Simulation summary

At the r2SCAN level, ScMnSn in Pnma shows a magnetic moment of 0.0 μB per atom.
At the PBEsol level, FeAg$_8$ in I4/mmm, no. 139 shows a magnetic moment of 0.3 μB per atom.
At the BEEF-vdW level, AlNi$_7$ in P2/m, no. 10 shows a magnetic moment of 0.4 μB per atom.
According to r2SCAN, RuAg$_4$Cu$_5$ in P3m1, no. 156 has a magnetic moment of 0.1 μB per atom.
According to r2SCAN, Eu$_2$BiSb$_2$ in Immm, no. 71 (external pressure of 0.5 GPa) has a magnetic moment of 2.7 μB per atom.
At the HSE06 level, ScMnGe in I4/mmm, no. 139 shows a magnetic moment of 1.6 μB per atom.
At the PBEsol level, Sr2Ag2NiO2Se2 in I4/mmm shows a magnetic moment of 0.1 μB per atom.
According to r2SCAN, Ca4AgTiN2 in Amm2 (on the lattice of Ca4AgSnN2) has a magnetic moment of 0.4 μB per atom.
According to HSE06, CaFe3O4 in Pm-3m (spins up-up-down) has a magnetic moment of 0.5 μB per atom.
At the r2SCAN+SOC level, CrPt in P4/mmm, no. 123 (ε_[001] = -1%, uniaxial) shows a magnetic moment of 0.0 μB per atom.
According to SOGGA, Ba2RuFeO6 in I4/mmm (remark: doubtful: the result may owe much to the strain of another method's geometry) has a magnetic moment of 0.7 μB per atom.
According to PBEsol, Rh$_5$Ni in Cmmm, no. 65 (constrained to the Rh$_5$Pt lattice) has a magnetic moment of 0.1 μB per atom.
At the HSE06 level, CrH3 in Pm-3m shows a magnetic moment of 0.7 μB per atom.
At the HSE06 level, URhSn$_5$ in P4/mmm, no. 123 shows a magnetic moment of 0.4 μB per atom.
According to MS-B86bl, Gd$_2$Mn$_2$O$_7$ in C2/m, no. 12 has a magnetic moment of 1.8 μB per atom.
At the r2SCAN level, IrPtCo6Si4 in Pm (+0.5% biaxial strain in the (001) plane) shows a magnetic moment of 0.4 μB per atom.